Calculated properties

According to DFT-r2SCAN, Zn2Cd2MgO5 [Imm2, no. 44] has a hole mass (harmonic mean over directions) of 0.578 m_e.

At the DFT-PBEsol level, La4Se3SPo2 [Cm] shows a hole mass (harmonic mean over directions) of 0.396 m_e, a shear modulus (Hill average) of 19.74 GPa, a Young's modulus (Hill average) of 52.52 GPa, a highest zone-centre vibration of the computed cell of 232.0 cm⁻¹, an energy of mixing from La2S2Po and La2Se2Po in the P-3m1 structure of 5.897 meV/atom and a Poisson's ratio (Hill average) of 0.330.

At the DFT-PBEsol level, BaPdO3 [P63/mmc] shows a hole mass (harmonic mean over directions) of 2.917 m_e and an energy relative to the P63mc structure of 15.44 meV/atom.

At the HLE17 level, NbBiPb2O6 [C2/m, no. 12] shows a hole mass (harmonic mean over directions) of 0.567 m_e.

At the DFT-PBEsol level, TaAu3Se4 [P-43m, no. 215] shows a hole mass (harmonic mean over directions) of 0.402 m_e, a shear modulus (Hill average) of 17.80 GPa, a Young's modulus (Hill average) of 45.70 GPa, an elastic constant C11 of 68.47 GPa and an elastic constant C12 of 18.64 GPa.

At the r2SCAN+rVV10 level, InKO2 [Pna21, no. 33] shows a hole mass (harmonic mean over directions) of 2.036 m_e.

At the DFT-PBEsol level, GaFrS2 [C2/c, no. 15] shows a hole mass (harmonic mean over directions) of 2.324 m_e, a shear modulus (Hill average) of 7.71 GPa, a Young's modulus (Hill average) of 19.89 GPa, a Poisson's ratio (Hill average) of 0.291 and a longitudinal speed of sound in a polycrystal of 2.347 km/s.

At the TM level, AlIrZrMg [F-43m, no. 216] shows a hole mass (harmonic mean over directions) of 0.630 m_e.

At the TASK level, Na2LiInBr2Cl4 [P1] (remark: doubtful) shows a hole mass (harmonic mean over directions) of 5.509 m_e.

According to DFT-PBEsol, Ba2SH2 [P-3m1] has a hole mass (harmonic mean over directions) of 0.602 m_e, a shear modulus (Hill average) of 20.18 GPa, a Young's modulus (Hill average) of 51.22 GPa, an elastic constant C11 of 62.57 GPa and an elastic constant C12 of 21.71 GPa.

According to AM05, Sr4PBiO [I4mm, no. 107] (remark: doubtful) has a hole mass (harmonic mean over directions) of 0.281 m_e.

At the AM05 level, SnSiSe3 [R-3, no. 148] shows a hole mass (harmonic mean over directions) of 0.573 m_e.

According to DFT-PBEsol, TiZr3N4O2 [Amm2, no. 38] (remark: doubtful: it relaxed to a cell whose proportions differ from the given one's by over 8%) has a hole mass (harmonic mean over directions) of 0.564 m_e, a shear modulus (Hill average) of 39.12 GPa, a Young's modulus (Hill average) of 108.5 GPa, a highest zone-centre vibration of the computed cell of 844.4 cm⁻¹, an energy of mixing from Zr2N2O and Ti2N2O in the I4/mmm structure of 22.52 meV/atom and a Poisson's ratio (Hill average) of 0.387.

According to HISS, Mn3MgSTe3 [C2, no. 5] (remark: doubtful) has a hole mass (harmonic mean over directions) of 0.558 m_e and a largest spin moment on one atom of 4.620 μB.

According to rSCAN, Al3Cd3SbAs2Se3 [Cm, no. 8] has a hole mass (harmonic mean over directions) of 0.239 m_e.

According to DFT-PBEsol, Sr2LaNbO6 [R-3] (remark: doubtful) has a hole mass (harmonic mean over directions) of 3.134 m_e.